First-principles data

[DFT-HSE06] Mo2 Nb1 Se2 Te4 (space group P3m1, No. 156), I-on-Te substitution (I_Te) (site 3 of 4), 1 in 16 (remark: doubtful: it includes the strain energy of another functional's geometry): substitutional energy = 0.7 eV
[r2SCAN+rVV10] zinc-blende AlN, Te-on-Al substitution (Te_Al), 1 in 27 (remark: doubtful): M_tot per cell = 0.335 Bohr magnetons, largest local magnetic moment (spin contribution) = 0.035 Bohr magnetons
[OFR2] Ag3 Pt1 (space group Pm3̄m, No. 221), Mg-on-Ag substitution (Mg_Ag), 1 in 24 (remark: doubtful: it includes the strain energy of another functional's geometry): substitutional energy = -1.4 eV
[DFT-HSE06] In1 Li4 Sc3 Te8 (space group C2/m, No. 12): average distance between Sc and its 6 nearest neighbours = 2.929 Å, average distance between In and its 6 nearest neighbours = 2.983 Å